Computed values

| Crystal | Symmetry | Method | Computed minimum vertical gap between the valence and conduction bands [eV] |
|---|---|---|---|
| AuAgF4 | P4/mcc | r²SCAN | 1.32 |
| Ni2SiO4 | Fd-3m | r²SCAN+U | 3.71 |